Calculated properties

crystal, system, method, remark, nearest-neighbour distance from the molecule's F to inhibitor H [angstrom], elevation of the precursor's Mo above the highest non-hydrogen atom of the undisturbed layer [angstrom], net QTAIM (Bader) charge of the adsorbed species [e]
non-crystalline SiO2 with 4.1 surface OH groups per square nanometer, "MoF6 adsorbed on a full inhibitor layer of trimethoxy(propyl)silane (bound by Si(nPr)(OMe)3 + H* → SiC5H13O2* + CH4O; 2.8 per nm²), 1.45 nm² surface unit cell", r2SCAN+rVV10, one patch of a glass that a learned potential made; the slab has a lower form, 2.46, 1.2, -0.07